compound	space group	system	method	remark	result	measured
Y5AuSe4	I4/m, #87	-	r2SCAN+rVV10	-	phonon mean free path at which the normalized cumulative κL reaches 0.5 (BTE with r2SCAN, T = 300 K) 37.1 nm; four-phonon contribution to the total scattering rate of heat-carrying phonons at room temperature (dispersion-corrected r2SCAN) 11.2 %	-
LaPdCd2	Cmcm	(112) surface	r2SCAN+rVV10	-	E_surf 1.2 J/m²	-
MgHfO3	R3c	(10-14) surface	DFT-r2SCAN	may be polar	E_surf 1.9 J/m²	-
NdCu3Fe4O12	Im-3, #204	-	r2SCAN+U+rVV10	-	heat of formation -1.6 eV per atom	-
NiAsO4	I41md, #109	-	Boltzmann equation in the hybrid HSE06	without scattering by spins	ratio of κL along the most conductive direction to that along the least conductive at room temperature (Boltzmann transport, HSE06) 2.91; smallest principal value of the HSE06 BTE lattice thermal conductivity tensor at room temperature 6.67 W/(m K); HSE06 lattice thermal conductivity κ_lat at room temperature, averaged over x, y and z 10.9 W/(m K)	-
TaMnCo4	F-43m	(311) surface	DFT-r2SCAN	-	E_surf 2.7 J/m²	-
Tm4NiTl	F-43m, #216	-	r2SCAN, with independent particles	-	optical constant k of the film at 365 nm 2.57; film refractive index at 365 nm 1.90	-
Sr2Ir	Fm-3m	(211) surface	DFT-r2SCAN	-	E_surf 0.5 J/m²	-
Mg2CdZnS4	I-42m	-	r2SCAN+rVV10	-	cell volume per atom 22 Å3/atom	-
MnWO4	P2/c	-	DFT-r2SCAN	-	magnetic moment 0.0 μB per atom	-
AuCd3	Pm-3m	-	DFT-r2SCAN	-	ρ_calc 11.24 g/cm³; energy above the convex hull of competing phases 62 meV per atom; crystal binding energy relative to isolated atoms 1.76 eV per atom; Fermi-level density of states 0.29 per eV per atom	AuCd3 (Cu3P type, P63cm): density 10.88 g/cm³ (X-ray density, X-ray diffraction)
Sc3VO	P4/mmm	-	DFT-r2SCAN	-	average interband ε2 from 800 to 2500 nm 21.2; volume-normalized absorption cross-section of a small spherical particle in water, averaged over λ = 700–1350 nm 5.8 μm² per μm³; volume-normalized absorption cross-section of a small spherical particle in water, averaged over λ = 400–700 nm 17.1 μm² per μm³	-
antiperovskite La3InO	-	-	DFT-r2SCAN	-	α²F-weighted log-average phonon energy from r2SCAN 13.2 meV; electron–phonon coupling constant times mean square phonon energy in r2SCAN 104 meV²	-
AgCuZnSiTe4	I-4, #82	-	r2SCAN+rVV10	-	lowest zone-center optical phonon frequency 41 cm^-1; highest Γ-point phonon frequency including LO–TO splitting 351 cm^-1; dielectric factor 1/ε∞ − 1/ε0 in the Fröhlich coupling 0.0143	-
L10 CoPt	-	(100) surface plane	DFT-r2SCAN	-	E_surf 2.2 J/m²	-
Tl3AgTe2	P21/c, #14	-	r2SCAN+rVV10	-	ρ_calc 8.84 g/cm³; energy above the convex hull of competing phases -1 meV per atom; crystal binding energy relative to isolated atoms 2.83 eV per atom	-
Y2SiTe	R-3m, #166	-	DFT-HSE06	-	magnetic moment 0.0 μB per atom	-
Fe2Ni3	I4/mmm, #139	-	DFT-r2SCAN	-	ρ_calc 8.69 g/cm³; energy above the convex hull of competing phases 31 meV per atom; crystal binding energy relative to isolated atoms 4.73 eV per atom; Fermi-level density of states 0.62 per eV per atom	-
CuPt-ordered GaAs0.5P0.5	R3m, #160	-	DFT-r2SCAN	-	cell volume per atom 21 Å3/atom	-
SrBiSe2F	Pmn21, #31	-	r2SCAN+rVV10	-	ρ_calc 6.30 g/cm³; energy above the convex hull of competing phases 7 meV per atom; crystal binding energy relative to isolated atoms 4.13 eV per atom	-
tetragonal Nb5Ge3	-	(111) surface plane	DFT-r2SCAN	-	vacuum work function 4.2 eV	-
Ni4O(PO4)2	P21/c, #14	-	r2SCAN+U	-	heat of formation -1.9 eV per atom	-
OsSi	Pm-3m	-	DFT-r2SCAN	-	square root of the Fermi-surface average of v_F² 11.81 10⁵ m/s; ħω_p,a 6.18 eV; plasma frequency along the b axis 6.18 eV; intraband plasma frequency for c-axis polarisation 6.18 eV	-
famatinite-type In0.25Ga0.75N	-	-	DFT-HSE06	-	cell volume per atom 12 Å3/atom	-